Simulation summary

Formula; System; Method; Remark; Result
clean GaP(001)-2×4 with mixed dimers; "reaction In(CH3)3(g) → In(CH3)2* + CH3* (dissociative adsorption; In(CH3)2 goes to the P atom and CH3 to the Ga atom) at the two atoms of one dimer (bare Ga and bare P), 2.36 nm² cell"; r2SCAN+rVV10; -; ΔZPE of reaction (separated reactants → product) 0.05 eV
gaseous Pd(iPrCp)2; -; ωB97M(2)//PBE0-D3(BJ); a ground state's spin is unsure; ES − ET -13.9 kJ/mol
Pca2₁ ZrO₂ with 6.25% Te on the cation sites; mechanically free, single Zr₃₀Te₂O₆₄ SQS, monodomain, long axis as 1, polarization as 3, sign of P taken from the fluorite reference; r2SCAN+rVV10; not checked against measurements; "piezoelectric constant e33 -1.17 C m⁻²; piezoelectric constant e31 -1.59 C m⁻²; piezoelectric constant e32 -1.49 C m⁻²; piezoelectric constant e15 -0.26 C m⁻²; piezoelectric constant e24 0.73 C m⁻²"
loss of one H atom from adsorbed H₂O to the Mo(110) surface, leaving OH* and H*, at a CH₂CHCH₂ precoverage of 2.7 per nm²; slab area 1.12 × 10⁻¹⁴ cm² per cell; harmonic transition-state theory on RPBE//rev-vdW-DF2; any barrier to entering the layer is left out; log10 of the reactive sticking coefficient at 300 °C, neglecting site blocking by the layer -4.6
amorphous mixed oxide of indium, gallium and zinc in the atomic proportions 2:1:1; "In atom (bonded to 6 O; 2.87 Å from the defect) at an O vacancy (charge +2; the missing O was bonded to 4 In; nearest metals In at 2.1 Å, In at 2.2 Å, In at 2.6 Å, In at 2.9 Å and In at 3.5 Å)"; HSE06 on r2SCAN geometries; "such values missed their lab check, which had only other elements; a learned potential made the glass; the sign means little, as η is near 1"; ¹¹⁵In NMR quadrupolar coupling parameter C_Q -338 MHz
Mo at the Σ5 (210)[001] symmetric tilt grain boundary in fcc Rh; substituting for Rh 2.8 Å from the boundary plane, one solute atom per 0.81 nm²; r²SCAN; this method missed its lab check; segregation energy from substitutional solution in bulk rhodium (negative when the solute is bound) -0.05 eV
gas-phase ion-pair dissociation e⁻ + GaCl₂(OH₂) → GaCl(OH₂)⁺ + Cl⁻ + e⁻; -; B2GP-PLYP-D3(BJ)//ωB97X-D3(BJ); not checked against measurements; thermochemical threshold Eth(0 K) 7.36 eV
oxygen vacancy in amorphous indium–gallium–zinc oxide (In:Ga:Zn atomic ratio 5:1:3); N = 168 atoms, sample 5; HSE06 + transition-state theory with r2SCAN prefactors; "a learned potential made the glass; not checked against measurements"; "log10 of the defect diffusion coefficient in cm²/s for charge state +2 at 100 °C -20.0; log10 of the defect diffusion coefficient in cm²/s for charge state +2 at 200 °C -16.0; log10 of the defect diffusion coefficient in cm²/s for charge state +2 at 300 °C -13.4; log10 of the defect diffusion coefficient in cm²/s for charge state +2 at 400 °C -11.6"